According to rVV10, tetragonal AgAl2In3Se8 (P-4) (remark: doubtful: it includes the strain energy of another functional's geometry) has a mixing energy relative to AgIn5Se8 and AgAl5Se8 in the P-42m structure of -4.203 meV atom⁻¹.